When HCl adsorbed on a full inhibitor layer of acetic acid (bound by AcOH + OH* → C2H3O2* + H2O; 0.7 per nm²) on methylated amorphous SiO2 (a model of SiOCH), with 2.8 Si-CH3 and 1.4 OH per nm² (1.45 nm² cell) is calculated with r2SCAN+rVV10 (remark: this method missed its lab check on layers' densities and losses; one patch of a glass that a learned potential made; the slab may have a lower form), the molecular adsorption energy (negative if bound) is -0.38 eV.

When the reaction O-H* + ZrCl4 → O-ZrCl3* + HCl at a full inhibitor layer of (dimethylamino)trimethylsilane (bound by SiMe3(NMe2) + H* → SiC3H9* + C2H7N; 2.5 per nm²), less one molecule per cell, on amorphous HfO2 with 6.7 OH per nm² (1.19 nm² cell) is calculated with rev-vdW-DF2//r2SCAN+rVV10 (remark: not checked against measurements; one patch of a glass that a learned potential made), the transition-state energy relative to the separated reactants is -1.07 eV, the activation energy from the adsorbed state is 0.73 eV, the increase in TS energy caused by the inhibitor, relative to the uninhibited surface, each at its best site is 0.24 eV, the reaction energy before product desorption, relative to the separated reactants is -1.39 eV and the reaction energy from the separated reactants to the separated products is -1.13 eV.

When the reaction Mo(CO)6 → Mo(CO)5* + CO* at a full inhibitor layer of butanoic acid (bound by nPrCOOH → C4H7O2* + ½ H2; 5.6 per nm²), less one molecule per cell, on TiN (100), bare (1.78 nm² cell, gas at 10 Pa) is calculated with transition-state theory on r2SCAN+rVV10 (remark: not checked against measurements; from a constrained structure, not a true saddle; with estimated vibrations), the base-10 logarithm of the unimolecular rate constant from the adsorbed state in s⁻¹ at 250 °C is -1.5.

When the reaction O-H* + SiCl4 → O-SiCl3* + HCl on amorphous Al₂O₃ with 7.2 OH/nm² (1.11 nm² cell) is calculated with HSE06-D3(BJ)//r2SCAN+rVV10 (remark: r2SCAN+rVV10 missed its lab check on barriers; a lower path may exist; an adduct forms first, over the path's highest saddle; one patch of a glass that a learned potential made; the slab has a lower form), the transition-state energy of an earlier step on adsorption (relative to the separated reactants) is -0.57 eV.

When the reaction C6H11* + H2O → C6H12O + H* at a full inhibitor layer of 3-hexyne (bound by hexyne + H* → C6H11*; 2.8 per nm²) on wurtzite CoO(0001) with 5.7 bridging OH per nm² (a model of cobalt's native oxide) (1.40 nm² cell, gas at 10 Pa) is calculated with transition-state theory on rev-vdW-DF2//r2SCAN+rVV10 (remark: r2SCAN+rVV10 missed its lab check on layers' densities and losses; a higher saddle may lie on the way; a lower path may exist; includes a rearrangement of the surface; this method nearly closes the oxide's gap; with estimated vibrations), the log10 of net reaction events per site per second at 150 °C, disregarding competing reactions is -14.0, the log10 of net reaction events per site per second at 250 °C, disregarding competing reactions is -11.2, the log10 of net reaction events per site per second at 350 °C, disregarding competing reactions is -9.3 and the log10 of net reaction events per site per second at 450 °C, disregarding competing reactions is -7.8.

We ran HSE06-D3(BJ)//r2SCAN+rVV10 on the reaction Ge-H* + MoCl5 → Ge-Cl* + MoHCl4 on H-passivated Ge(100)-2×1 with each dimer atom bonded to one H (1.28 nm² cell) (remark: not checked against measurements; its electronic state is in doubt) and found that its reaction energy before product desorption, relative to the separated reactants is -1.23 eV and its desorption energy of the gaseous by-product is 1.00 eV.

When the reaction [C4H9S]* + MoO2Cl2 → Cl* + [C4H9S]MoO2Cl at a full inhibitor layer of butanethiol (bound by BuSH → C4H9S* + ½ H2; 6.1 per nm²), less one molecule per cell, on bare W(110) (1.48 nm² cell, gas at 10 Pa) is calculated with transition-state theory on r2SCAN+rVV10 (remark: not checked against measurements; from a constrained structure, not a true saddle; the adsorbed precursor is ionized, so this holds only at about one per cell; the reference layer relaxed to a lower form; the top may be a constrained point on the way into the layer; with estimated vibrations), the log10 of the attempt frequency for reaction from the adsorbed state in s⁻¹ at 400 °C is 12.2 and the base-10 logarithm of the unimolecular rate constant from the adsorbed state in s⁻¹ at 400 °C is 7.7.

When the reaction Ru(tmm)(CO)3 → Ru(tmm)(CO)3* (between the inhibitors; Ru(tmm)(CO)3 = tricarbonyl(trimethylenemethane)ruthenium) at a full inhibitor layer of (dimethylamino)dimethyl(octyl)silane (bound by SiMe2(nOct)(NMe2) → SiC12H28N* + ½ H2; 1.9 per nm²) on bare Ru(0001) (1.57 nm² cell) is calculated with rev-vdW-DF2//r2SCAN+rVV10 (remark: not checked against measurements), the reaction energy before product desorption, relative to the separated reactants is -2.29 eV.

When the reaction [C2H3O2]* + CoCp2 → C5H5* + [C2H3O2]Co(C5H5)* (CoCp2 = bis(cyclopentadienyl)cobalt) at a full inhibitor layer of acetic acid (bound by AcOH → C2H3O2* + ½ H2; 6.8 per nm²), less one molecule per cell, on clean Co(0001) surface (1.47 nm² cell, gas at 10 Pa) is calculated with transition-state theory on rev-vdW-DF2//r2SCAN+rVV10 (remark: not checked against measurements; an unconfirmed saddle; its electronic state is in doubt; with estimated vibrations), the base-10 logarithm of the unimolecular rate constant from the adsorbed state in s⁻¹ at 250 °C is -5.3.

When the reaction [C4H9S]* + Hf(NMe2)4 → NMe2* + [C4H9S]Hf(NMe2)3 (Hf(NMe2)4 = tetrakis(dimethylamido)hafnium) at a full inhibitor layer of butanethiol (bound by BuSH → C4H9S* + H*; 2.5 per nm²), less one molecule per cell, on TiC (100), bare (1.21 nm² cell, gas at 10 Pa) is calculated with transition-state theory on r2SCAN+rVV10 (remark: not checked against measurements; crowded by its periodic images; from a constrained structure, not a true saddle; with estimated vibrations), the Arrhenius E_a of the reaction from the adsorbed state at 250 °C is 1.50 eV, the log10 of the attempt frequency for reaction from the adsorbed state in s⁻¹ at 250 °C is 13.1 and the base-10 logarithm of the unimolecular rate constant from the adsorbed state in s⁻¹ at 250 °C is -1.4.

We ran transition-state theory on rev-vdW-DF2//r2SCAN+rVV10 on H2 adsorbed on β-Si3N4(0001) with 6.0 OH and 6.0 NH per nm², carrying the product of O-H* + MoCp2H2 → O-MoH(C5H5)2* + H2 (1.50 nm² cell) (remark: not checked against measurements; the slab has a lower form) and found that its base-10 logarithm of the rate constant for desorption of the intact molecule in s⁻¹ at 150 °C is 12.7, its base-10 logarithm of the rate constant for desorption of the intact molecule in s⁻¹ at 250 °C is 12.6, its base-10 logarithm of the rate constant for desorption of the intact molecule in s⁻¹ at 350 °C is 12.6 and its base-10 logarithm of the rate constant for desorption of the intact molecule in s⁻¹ at 450 °C is 12.6.

When (2,4-dimethylpentadienyl)(ethylcyclopentadienyl)ruthenium adsorbed on clean Pt(111) surface (1.07 nm² cell) is calculated with transition-state theory on rev-vdW-DF2//r2SCAN+rVV10 (remark: this method missed its lab check on desorption; its electronic state is in doubt; the adsorbed molecule has a nearly broken bond), the activation energy for molecular desorption from the Arrhenius equation at 250 °C is 2.56 eV, the base-10 logarithm of the rate constant for desorption of the intact molecule in s⁻¹ at 150 °C is -10.2, the base-10 logarithm of the rate constant for desorption of the intact molecule in s⁻¹ at 250 °C is -4.4, the base-10 logarithm of the rate constant for desorption of the intact molecule in s⁻¹ at 350 °C is -0.4 and the base-10 logarithm of the rate constant for desorption of the intact molecule in s⁻¹ at 450 °C is 2.4.

When the reaction Si(OH)(OtBu)3 → Si(OH)(OtBu)2* + OtBu* (Si(OH)(OtBu)3 = tris(tert-butoxy)(hydroxy)silane) at a full inhibitor layer of butanethiol (bound by BuSH → C4H9S* + ½ H2; 5.9 per nm²), less one molecule per cell, on bare Mo(110) (1.54 nm² cell) is calculated with optB88-vdW//r2SCAN+rVV10 (remark: not checked against measurements; a structure isn't fully relaxed; a surface atom is drawn up, over an unknown barrier; from a constrained structure, not a true saddle; the inhibitors move aside, over an unknown barrier), the transition-state energy relative to the separated reactants is 7.33 eV, the activation energy from the adsorbed state is 8.37 eV and the increase in TS energy caused by the inhibitor, relative to the uninhibited surface, each at its best site is 8.84 eV.

When the reaction HfCpCl3 → C5H4Cl3Hf* + H* (by C-H scission, on the surface's metal atoms; HfCpCl3 = trichloro(cyclopentadienyl)hafnium) on clean c-TaN(100), distorted (1.54 nm² cell, gas at 10 Pa) is calculated with transition-state theory on r2SCAN+rVV10 (remark: this method missed its lab check on sticking probabilities; its electronic state is in doubt; the ideal slab's distortion is peculiar to this cell; with estimated vibrations), the Arrhenius E_a of the reaction from the adsorbed state at 250 °C is 1.01 eV, the log10 of the attempt frequency for reaction from the adsorbed state in s⁻¹ at 250 °C is 12.5 and the base-10 logarithm of the unimolecular rate constant from the adsorbed state in s⁻¹ at 250 °C is 2.8.

We ran r2SCAN+rVV10 on the reaction Ru(tmm)(CO)3 → Ru(tmm)(CO)2* + CO* (Ru(tmm)(CO)3 = tricarbonyl(trimethylenemethane)ruthenium) at a full inhibitor layer of 1,3-diisopropylimidazol-2-ylidene (bound by IiPr → IiPr*; 1.3 per nm²) on clean Cu(111) surface (1.48 nm² cell) (remark: not checked against measurements; the inhibitors move aside, over an unknown barrier; the top may be a constrained point on the way into the layer) and found that its transition-state energy relative to the separated reactants is 0.29 eV and its increase in TS energy caused by the inhibitor, relative to the uninhibited surface, each at its best site is 0.91 eV.

When the reaction RuH(PhEt)* + H2 → RuH2(PhEt·H)* on Si(100)-(2×1), with one H on each dimer atom, carrying the product of Ru(PhEt)(Et-chd) → Ru(PhEt)* + Et-chd (1.18 nm² cell, gas at 10 Pa) is calculated with transition-state theory on r2SCAN+rVV10 (remark: not checked against measurements; a lower path may exist; the path runs on past a lower product; the precursor's own reaction is doubtful; the product can fall back, so it assumes a further step that takes 1 s; with estimated vibrations), the log10 of net reaction events per site per second at 150 °C, disregarding competing reactions is -21.7, the log10 of net reaction events per site per second at 250 °C, disregarding competing reactions is -19.3, the log10 of net reaction events per site per second at 350 °C, disregarding competing reactions is -17.8 and the log10 of net reaction events per site per second at 450 °C, disregarding competing reactions is -16.6.

We ran r2SCAN+rVV10 on MoF6 adsorbed on pristine W-terminated WC(0001) surface (0.88 nm² cell) (remark: not checked against measurements) and found that its molecular adsorption energy (negative if bound) is -2.76 eV.

We ran ωB97M-V//r2SCAN+rVV10 on tricarbonyl(trimethylenemethane)ruthenium adsorbed on 4H-SiC(0001), with one H on each top Si atom (0.98 nm² cell) (remark: not checked against measurements; on the hexagonally stacked one of this polytype's two terraces) and found that its molecular adsorption energy (negative if bound) is -0.42 eV.

We ran transition-state theory on rev-vdW-DF2//r2SCAN+rVV10 on the reaction RuCpEt(CO)2 → Ru(C5H5)(CO)2* + Et* (RuCpEt(CO)2 = dicarbonyl(cyclopentadienyl)(ethyl)ruthenium) on model Ru native oxide: disordered RuO₂ overlayer on Ru(0001), 3.8 OH per nm² (1.57 nm² cell, gas at 10 Pa) (remark: this method missed its lab check on sticking probabilities; its electronic state is in doubt; one patch of a glass that a learned potential made; the product can fall back, so it assumes a further step that takes 1 s; with estimated vibrations) and found that its log10 of net reaction events per site per second at 150 °C, disregarding competing reactions is -14.2, its log10 of net reaction events per site per second at 250 °C, disregarding competing reactions is -14.3, its log10 of net reaction events per site per second at 350 °C, disregarding competing reactions is -14.4 and its log10 of net reaction events per site per second at 450 °C, disregarding competing reactions is -14.4.

When the reaction Ru(cymene)(chd·H)* + H2 → Ru(chd·H)(H2)* + cymene (with the co-reactant's H-H bond parted) on amorphous Ta₂O₅ with an OH density of 4.7 nm⁻² and an adsorbed O-Ru(cymene)(chd·H)* left by O-H* + Ru(cymene)(chd) (1.27 nm² cell) is calculated with HSE06-D3(BJ)//r2SCAN+rVV10 (remark: not checked against measurements; a lower path may exist; an approximate top, which may be no true saddle; an unconfirmed saddle; one patch of a glass that a learned potential made; the slab has a lower form), the activation energy from the adsorbed state is 1.18 eV and the transition-state energy relative to the separated reactants is 1.03 eV.

When the reaction Ru(EtCp)2 → C14H17Ru* + H* (by C-H scission; Ru(EtCp)2 = bis(ethylcyclopentadienyl)ruthenium) at a full inhibitor layer of butylphosphonic acid (bound by BuPO3H2 + OH* → PC4H10O3* + H2O; 3.4 per nm²), less one molecule per cell, on amorphous MoO₃ with 4.1 OH/nm² (model of the native oxide on Mo) (1.46 nm² cell) is calculated with optB88-vdW//r2SCAN+rVV10 (remark: not checked against measurements; its electronic state is in doubt; may be too low, as electrons probably enter the slab's coarsely sampled conduction band; one patch of a glass that a learned potential made; the reference layer relaxed to a lower form), the reaction energy before product desorption, relative to the separated reactants is -0.20 eV.